## hafnium molybdenum vanadium carbide HfMo2VC4 [I4/mmm]
r2SCAN meta-GGA results
volume per atom: 10.5 A^3/atom

## Al4P3N [P-43m]
LAK results
volume per atom: 17.6 A^3/atom

## YAuAg [Cmcm]
r2SCAN+rVV10 results
volume per atom: 21.1 A^3/atom

## tin hafnium oxide SnHfO3 [R3m], -4.5% (0001) biaxial strain
LAK results
volume per atom: 13.9 A^3/atom